Calculated properties

Q: What does SevenNet-l3i5 (machine-learned potential) give for rhombohedral Ba4HgPb2 [R-3m, No. 166] (lattice parameters set to Sr4HgPb2 values)?
A: The shear modulus (Hill average) is 9.37 GPa, the Young's modulus (Hill average) is 25.97 GPa, the elastic constant C11 is 53.78 GPa, the elastic constant C12 is 36.24 GPa, the elastic constant C13 is 26.98 GPa and the elastic constant C33 is 55.12 GPa.

Q: What does PBEsol give for tetragonal CoPtRh3Al3 [P4mm, No. 99]?
A: The shear modulus (Hill average) is 107.0 GPa, the Young's modulus (Hill average) is 276.3 GPa, the elastic constant C11 is 347.1 GPa, the elastic constant C12 is 134.5 GPa, the elastic constant C13 is 175.7 GPa and the elastic constant C33 is 319.9 GPa.

Q: What does SevenNet-0 (machine-learned potential) give for monoclinic CoAg3Cu4 [P2/m, No. 10]?
A: The shear modulus (Hill average) is 32.44 GPa, the Young's modulus (Hill average) is 88.65 GPa, the Poisson's ratio (Hill average) is 0.366, the longitudinal speed of sound in a polycrystal is 4.073 km/s, the transverse speed of sound in a polycrystal is 1.870 km/s and the elastic Debye temperature is 258.8 K.

Q: What does Stillinger-Weber (force field) give for ZnHgSeTe [P3m1]?
A: The shear modulus (Hill average) is 18.22 GPa, the Young's modulus (Hill average) is 48.93 GPa, the elastic constant C11 is 77.69 GPa, the elastic constant C12 is 39.70 GPa, the elastic constant C13 is 37.51 GPa and the elastic constant C33 is 81.94 GPa.

Q: What does r2SCAN give for monoclinic NBT [C2/c, No. 15]?
A: The shear modulus (Hill average) is 20.98 GPa, the Young's modulus (Hill average) is 55.30 GPa, the Poisson's ratio (Hill average) is 0.318, the longitudinal speed of sound in a polycrystal is 4.161 km/s and the transverse speed of sound in a polycrystal is 2.151 km/s.

Q: What does PET-OMat-S (machine-learned potential) give for YS2 [P21/c]?
A: The shear modulus (Hill average) is 42.47 GPa, the Young's modulus (Hill average) is 107.6 GPa, the Poisson's ratio (Hill average) is 0.266, the longitudinal speed of sound in a polycrystal is 5.638 km/s, the transverse speed of sound in a polycrystal is 3.181 km/s and the elastic Debye temperature is 386.9 K.

Q: What does MACE-MPA-0 (machine-learned potential) give for tetragonal Y4AuZn [P4/mmm, No. 123]?
A: The shear modulus (Hill average) is 25.29 GPa, the Young's modulus (Hill average) is 65.38 GPa, the elastic constant C11 is 86.13 GPa, the elastic constant C12 is 32.56 GPa, the elastic constant C13 is 40.61 GPa and the elastic constant C33 is 72.98 GPa.

Q: What does SevenNet-l3i5 (machine-learned potential) give for Ta2CrMn [Fm-3m]?
A: The shear modulus (Hill average) is 30.83 GPa, the Young's modulus (Hill average) is 88.94 GPa, the elastic constant C11 is 327.3 GPa, the elastic constant C12 is 224.3 GPa, the elastic constant C44 is 21.56 GPa and the Poisson's ratio (Hill average) is 0.443.

Task: estimate the PET-MAD-S 1.6 (machine-learned potential) result for Ta4Mo3 [I4/mmm].
Answer: shear modulus (Hill average) 78.36 GPa, Young's modulus (Hill average) 204.9 GPa, elastic constant C11 300.7 GPa, elastic constant C12 115.2 GPa, elastic constant C13 117.2 GPa and elastic constant C33 293.1 GPa

Q: What does PET-MAD-S 1.6 (machine-learned potential) give for cubic Sr3SnS [Pm-3m, No. 221]?
A: The shear modulus (Hill average) is 23.67 GPa, the Young's modulus (Hill average) is 58.28 GPa, the elastic constant C11 is 85.05 GPa, the elastic constant C12 is 11.66 GPa, the elastic constant C44 is 17.52 GPa and the Poisson's ratio (Hill average) is 0.231.

Task: estimate the PET-OMat-S (machine-learned potential) result for hexagonal Mg3La3Pt2Ni [P-62m, No. 189].
Answer: shear modulus (Hill average) 21.84 GPa, Young's modulus (Hill average) 58.86 GPa, elastic constant C11 83.39 GPa, elastic constant C12 44.83 GPa, elastic constant C13 58.61 GPa and elastic constant C33 94.98 GPa

Task: estimate the PBEsol result for rhombohedral HgInPS [R3m, No. 160] (lattice parameters set to HgInPSe values).
Answer: shear modulus (Hill average) 24.62 GPa, Young's modulus (Hill average) 62.72 GPa, elastic constant C11 80.84 GPa, elastic constant C12 27.62 GPa, elastic constant C13 24.95 GPa and elastic constant C33 100.1 GPa

Q: What does PET-MAD-S 1.6 (machine-learned potential) give for tetragonal ordered Al0.8Ga0.2P [I-4, No. 82] (lattice parameters set to Al4GaAs5 values)?
A: The shear modulus (Hill average) is 43.32 GPa, the Young's modulus (Hill average) is 101.6 GPa, the elastic constant C11 is 101.9 GPa, the elastic constant C12 is 22.63 GPa, the elastic constant C13 is 30.51 GPa and the elastic constant C33 is 94.23 GPa.

Q: What does N12 give for cubic CaTiIrAl [F-43m, No. 216]?
A: The shear modulus (Hill average) is 51.79 GPa, the Young's modulus (Hill average) is 136.6 GPa, the elastic constant C11 is 192.3 GPa, the elastic constant C12 is 92.18 GPa and the elastic constant C44 is 53.00 GPa.

Task: estimate the r²SCAN+D3(BJ) result for rhombohedral COSe [R3m, No. 160] (lattice parameters set to COS values).
Answer: shear modulus (Hill average) 6.82 GPa, Young's modulus (Hill average) 17.43 GPa, elastic constant C11 18.95 GPa, elastic constant C12 8.12 GPa and elastic constant C13 3.65 GPa

Q: What does PET-OMat-S+D3(BJ) (machine-learned potential) give for cubic RbVN2 [Fd-3m, No. 227]?
A: The shear modulus (Hill average) is 34.98 GPa, the Young's modulus (Hill average) is 94.81 GPa, the elastic constant C11 is 136.3 GPa, the elastic constant C12 is 95.59 GPa, the elastic constant C44 is 50.25 GPa and the Poisson's ratio (Hill average) is 0.355.

Q: What does PET-OMat-S (machine-learned potential) give for monoclinic ordered FeAl1.5Ga0.5 [C2, No. 5] (lattice parameters set to Ru2Al3Ga values)?
A: The shear modulus (Hill average) is 45.10 GPa, the Young's modulus (Hill average) is 111.7 GPa, the Poisson's ratio (Hill average) is 0.238, the longitudinal speed of sound in a polycrystal is 5.055 km/s, the transverse speed of sound in a polycrystal is 2.964 km/s and the elastic Debye temperature is 404.5 K.

Q: What does PET-OMat-S (machine-learned potential) give for rhombohedral Ta2W3Ti2 [R-3m, No. 166] (lattice parameters set to Ta2W3Mo2 values)?
A: The shear modulus (Hill average) is 34.48 GPa, the Young's modulus (Hill average) is 97.84 GPa, the elastic constant C11 is 246.6 GPa, the elastic constant C12 is 176.2 GPa, the elastic constant C13 is 179.2 GPa and the elastic constant C33 is 248.0 GPa.

Q: What does MACE-MPA-0 (machine-learned potential) give for Co3AgAl4 [Im-3m]?
A: The shear modulus (Hill average) is 81.67 GPa, the Young's modulus (Hill average) is 209.9 GPa, the elastic constant C11 is 229.7 GPa, the elastic constant C12 is 129.1 GPa, the elastic constant C44 is 113.0 GPa and the Poisson's ratio (Hill average) is 0.285.

Q: What does MACE-MPA-0 (machine-learned potential) give for tetragonal Ca2CdPt4Ge3 [P-4m2, No. 115]?
A: The shear modulus (Hill average) is 15.87 GPa, the Young's modulus (Hill average) is 44.87 GPa, the elastic constant C11 is 102.7 GPa, the elastic constant C12 is 63.88 GPa, the elastic constant C13 is 91.61 GPa and the elastic constant C33 is 130.3 GPa.

Q: What does PET-OMat-S (machine-learned potential) give for Ti5Co4Al [P4/mmm]?
A: The shear modulus (Hill average) is 50.98 GPa, the Young's modulus (Hill average) is 136.6 GPa, the elastic constant C11 is 197.9 GPa, the elastic constant C12 is 97.27 GPa, the elastic constant C13 is 124.9 GPa and the elastic constant C33 is 190.0 GPa.

Q: What does MACE-MPA-0 (machine-learned potential) give for hexagonal Ta2IrAl3 [P63/mmc, No. 194]?
A: The shear modulus (Hill average) is 89.50 GPa, the Young's modulus (Hill average) is 232.4 GPa, the elastic constant C11 is 302.9 GPa, the elastic constant C12 is 133.8 GPa, the elastic constant C13 is 134.4 GPa and the elastic constant C33 is 320.6 GPa.

Task: estimate the Stillinger-Weber (force field) result for rhombohedral Cd6HgSe7 [R3m, No. 160].
Answer: shear modulus (Hill average) 29.16 GPa, Young's modulus (Hill average) 73.97 GPa, elastic constant C11 95.03 GPa, elastic constant C12 33.94 GPa, elastic constant C13 30.81 GPa and elastic constant C33 98.17 GPa

Q: What does r2SCAN give for trigonal Ba2EuSb2 [P-3m1, No. 164]?
A: The shear modulus (Hill average) is 11.40 GPa, the Young's modulus (Hill average) is 30.09 GPa, the elastic constant C11 is 43.61 GPa, the elastic constant C12 is 25.38 GPa, the elastic constant C13 is 17.80 GPa and the elastic constant C33 is 41.96 GPa.

Task: estimate the SevenNet-0 (machine-learned potential) result for cubic NaAu3GeTe4 [P-43m, No. 215].
Answer: shear modulus (Hill average) 3.40 GPa, Young's modulus (Hill average) 9.80 GPa, elastic constant C11 33.66 GPa, elastic constant C12 25.28 GPa, elastic constant C44 2.95 GPa and Poisson's ratio (Hill average) 0.442

Task: estimate the PET-MAD-S 1.6 (machine-learned potential) result for monoclinic Rb2Pb3Te5 [C2/m, No. 12] (lattice parameters set to Rb2Ge3Te5 values).
Answer: shear modulus (Hill average) 6.72 GPa, Young's modulus (Hill average) 18.39 GPa, Poisson's ratio (Hill average) 0.369, longitudinal speed of sound in a polycrystal 2.228 km/s, transverse speed of sound in a polycrystal 1.014 km/s and elastic Debye temperature 102.7 K

Q: What does SevenNet-0 (machine-learned potential) give for monoclinic CuAgSi4Sb6 [Cm, No. 8]?
A: The shear modulus (Hill average) is 9.93 GPa, the Young's modulus (Hill average) is 28.03 GPa, the Poisson's ratio (Hill average) is 0.411, the longitudinal speed of sound in a polycrystal is 3.620 km/s, the transverse speed of sound in a polycrystal is 1.407 km/s and the elastic Debye temperature is 156.5 K.

Q: What does CHGNet 0.3.0 (machine-learned potential) give for orthorhombic WAs [Pnma, No. 62] (lattice parameters set to WP values)?
A: The shear modulus (Hill average) is 55.72 GPa, the Young's modulus (Hill average) is 160.1 GPa, the Poisson's ratio (Hill average) is 0.436, the longitudinal speed of sound in a polycrystal is 5.804 km/s, the transverse speed of sound in a polycrystal is 1.952 km/s and the elastic Debye temperature is 269.9 K.

Task: estimate the PBEsol result for tetragonal Mg2GeTe4 [I-42m, No. 121].
Answer: shear modulus (Hill average) 7.87 GPa, Young's modulus (Hill average) 21.12 GPa, elastic constant C11 34.67 GPa, elastic constant C12 12.63 GPa and elastic constant C13 20.54 GPa

Task: estimate the PET-MAD-S 1.6 (machine-learned potential) result for trigonal InGa3N3Sb [P3m1, No. 156] (remark: doubtful: the cell is unstable against strain in DFT).
Answer: shear modulus (Hill average) 26.33 GPa, Young's modulus (Hill average) 70.26 GPa, elastic constant C11 174.1 GPa, elastic constant C12 72.85 GPa, elastic constant C13 16.26 GPa and elastic constant C33 111.5 GPa

Q: What does GFN1-xTB (tight binding) give for Sn6GeSi5 [P3m1]?
A: The shear modulus (Hill average) is 21.30 GPa, the Young's modulus (Hill average) is 57.03 GPa, the elastic constant C11 is 84.60 GPa, the elastic constant C12 is 37.13 GPa, the elastic constant C13 is 44.17 GPa and the elastic constant C33 is 118.4 GPa.

Q: What does SG4 give for cubic Ca8Pt [Fm-3m, No. 225]?
A: The shear modulus (Hill average) is 10.51 GPa, the Young's modulus (Hill average) is 26.88 GPa, the elastic constant C11 is 29.66 GPa, the elastic constant C12 is 15.56 GPa, the elastic constant C44 is 13.73 GPa and the Poisson's ratio (Hill average) is 0.279.